Computed values

a-InGaZnO (In:Ga:Zn = 2:2:1), Zn atom (bonded to 4 O; 3.74 Å from the defect) at interstitial H (charge -1; as a hydroxyl; nearest metals Zn at 2.5 Å, Ga at 2.5 Å, In at 2.8 Å, Zn at 2.8 Å and In at 3.0 Å) by LAK on r²SCAN geometries (remark: such values missed their lab check; a learned potential made the glass; metals trap two of the electrons, and in HSE06 such forms are almost never as stable as charge +1) → nuclear quadrupole coupling constant C_Q of ⁶⁷Zn -16.5 MHz
inward diffusion of O at the Pd(111) surface, 1.7 O atoms/nm², from its most stable site on the surface to that up to 2.15 Å deep by BEEF-vdW on rescaled rev-vdW-DF2 geometries → energy barrier for the entire pathway, neglecting zero-point vibrational energy 1.98 eV
N-incorporated SiO2 on Si(001), Si atom (bonded to 4 O at 1.60 to 1.65 Å; 5.8 Å into the amorphous SiO2 from the interface) in a stack by HSE06 ΔSCF (remark: atoms' shifts narrowly missed their lab check; one small model of the interface; the frozen core made Si's shifts 12% too large in test molecules; includes this model's interface dipole) → core-level shift (CLS) of Si 2p from its mean binding energy at interior sites of the silicon layer 4.24 eV
the gas-phase protolysis Sc(N(CH3)2)3 + HCl → Sc(N(CH3)2)2Cl + HN(CH3)2 by collision theory for hard spheres 5 Å across (remark: not checked against measurements; no saddle was found, and the real rate may be far lower; the pair may be trapped as a complex) → log10 of an upper limit on the rate constant (cm³ molecule⁻¹ s⁻¹) at 100 °C in the high-pressure limit -9.4, log10 of an upper limit on the rate constant (cm³ molecule⁻¹ s⁻¹) at 200 °C in the high-pressure limit -9.3, log10 of an upper limit on the rate constant (cm³ molecule⁻¹ s⁻¹) at 300 °C in the high-pressure limit -9.3, log10 of an upper limit on the rate constant (cm³ molecule⁻¹ s⁻¹) at 400 °C in the high-pressure limit -9.3